Simulation summary

Calculations on ZrTa2C2 (space group R-3m) with r2SCAN meta-GGA yield a D_calc of 11.73 g cm⁻³, an energy relative to the most stable decomposition products of -9 meV per atom, an E_coh of 8.20 eV atom⁻¹ and a D(E_F) of 0.19 per eV per atom. Calculations on C₂GeTaTiW (space group P6₃mc) with r2SCAN meta-GGA yield a D_calc of 11.28 g cm⁻³, an energy relative to the most stable decomposition products of 114 meV per atom, an E_coh of 7.11 eV atom⁻¹ and a D(E_F) of 0.54 per eV per atom. Calculations on GaO₆SbSr₂ (space group I4/m) with r2SCAN meta-GGA yield a D_calc of 6.30 g cm⁻³, an energy relative to the most stable decomposition products of -13 meV per atom and an E_coh of 5.07 eV atom⁻¹. Experimentally, it has a density of 6.22 g/cm³ (tetragonal). With r2SCAN meta-GGA, we obtain for GaHf₆NiSb (space group P-6) a D_calc of 12.29 g cm⁻³, an energy relative to the most stable decomposition products of 0 meV per atom, an E_coh of 5.84 eV atom⁻¹ and a D(E_F) of 0.61 per eV per atom. With r2SCAN meta-GGA, we obtain for α-Al2O3 (space group R-3c) a D_calc of 3.99 g cm⁻³, an energy relative to the most stable decomposition products of -313 meV per atom and an E_coh of 6.45 eV atom⁻¹. Experiment gives it a density of 4 g/cm³ (corundum, ruby) and a cohesive energy of 3052 kJ/mol (α, 0 K, from formation enthalpies). Calculations on BeGeN₂ (space group Pna2₁) with r2SCAN meta-GGA yield a D_calc of 4.93 g cm⁻³, an energy relative to the most stable decomposition products of -166 meV per atom and an E_coh of 5.05 eV atom⁻¹. Calculations on C₄Ta₅Ti₃ (space group R3m) with r2SCAN meta-GGA yield a D_calc of 11.19 g cm⁻³, an E_coh of 7.72 eV atom⁻¹ and a D(E_F) of 0.52 per eV per atom. With r2SCAN meta-GGA, we obtain for Co₂Fe₃MnRh₂ (space group Pn-3m) a D_calc of 8.94 g cm⁻³, an energy relative to the most stable decomposition products of 46 meV per atom, an E_coh of 4.94 eV atom⁻¹ and a D(E_F) of 0.26 per eV per atom. With DFT (PBEsol), we obtain for B₁₈Os₂Re₄Sc₂Ti₁₃ (space group Cmmm) a D_calc of 8.22 g cm⁻³, an energy relative to the most stable decomposition products of 48 meV per atom and a D(E_F) of 0.33 per eV per atom. With r2SCAN meta-GGA, we obtain for OsZnZr₂ (space group Fm-3m) a D_calc of 10.08 g cm⁻³, an energy relative to the most stable decomposition products of 71 meV per atom, an E_coh of 5.65 eV atom⁻¹ and a D(E_F) of 0.51 per eV per atom. Calculations on Mg2Ru2Si (space group C2/c) with r2SCAN meta-GGA yield a D_calc of 5.54 g cm⁻³, an energy relative to the most stable decomposition products of 168 meV per atom, an E_coh of 4.34 eV atom⁻¹ and a D(E_F) of 0.53 per eV per atom. Calculations on B₈C₄Nb₃V₈Zr (space group Cmmm) with r2SCAN meta-GGA yield a D_calc of 6.28 g cm⁻³, an energy relative to the most stable decomposition products of 64 meV per atom, an E_coh of 6.73 eV atom⁻¹ and a D(E_F) of 0.50 per eV per atom. Calculations on ErZrIr6 (space group P4/mmm) with r2SCAN meta-GGA yield a D_calc of 18.59 g cm⁻³, an energy relative to the most stable decomposition products of 71 meV per atom and a D(E_F) of 0.95 per eV per atom. Calculations on tetragonal S₂Si with r2SCAN meta-GGA yield a D_calc of 2.29 g cm⁻³, an energy relative to the most stable decomposition products of 22 meV per atom and an E_coh of 4.26 eV atom⁻¹. Measurements on S2Si (Ibam) find a cohesive energy of 4.21 eV per atom (heats of formation). Measurements on S2Si (orthorhombic, Ibam) find a density of 2.04 g/cm³. With r2SCAN meta-GGA, we obtain for Nb₃Si₄Y₂ (space group Pnma) a D_calc of 5.80 g cm⁻³, an energy relative to the most stable decomposition products of -68 meV per atom, an E_coh of 6.00 eV atom⁻¹ and a D(E_F) of 0.33 per eV per atom. With r2SCAN meta-GGA, we obtain for DyNi2Si (space group R-3m) a D_calc of 8.13 g cm⁻³, an energy relative to the most stable decomposition products of 28 meV per atom and a D(E_F) of 0.47 per eV per atom. Calculations on Al₂Co₇Fe₁₁ (space group P4/mmm) with r2SCAN meta-GGA yield a D_calc of 7.81 g cm⁻³, an energy relative to the most stable decomposition products of 16 meV per atom, an E_coh of 4.80 eV atom⁻¹ and a D(E_F) of 0.35 per eV per atom. Calculations on B₃Be₈Li₃O₁₆Zn₂ (space group P-4) with r2SCAN meta-GGA yield a D_calc of 3.56 g cm⁻³. With r2SCAN meta-GGA, we obtain for Al₂Ni₄PtTi (space group I4/mmm) a D_calc of 9.04 g cm⁻³, an energy relative to the most stable decomposition products of 31 meV per atom, an E_coh of 5.17 eV atom⁻¹ and a D(E_F) of 0.37 per eV per atom. With r2SCAN meta-GGA, we obtain for 3C-SiC (space group F-43m) a D_calc of 3.22 g cm⁻³, an energy relative to the most stable decomposition products of -299 meV per atom and an E_coh of 6.44 eV atom⁻¹. Experimentally, it has a density of 3.2 g/cm³ (cubic, 298 K) and a cohesive energy of 6.34 eV per atom (β (cubic)). Calculations on BiFe₂Sc₅ (space group P4/mmm) with r2SCAN meta-GGA yield a D_calc of 5.73 g cm⁻³, an energy relative to the most stable decomposition products of 114 meV per atom, an E_coh of 4.16 eV atom⁻¹ and a D(E_F) of 0.35 per eV per atom. With r2SCAN meta-GGA, we obtain for Mg₄S₇TeZn₄ (space group P-4m2) a D_calc of 3.33 g cm⁻³ and an E_coh of 3.47 eV atom⁻¹. Calculations on CoVW₂ (space group P4/mmm) with DFT (PBEsol) yield a D_calc of 14.57 g cm⁻³, an energy relative to the most stable decomposition products of 222 meV per atom and a D(E_F) of 0.71 per eV per atom. Calculations on BiHf₂InO₈ (space group P2) with r2SCAN meta-GGA yield a D_calc of 8.82 g cm⁻³ and an E_coh of 5.87 eV atom⁻¹.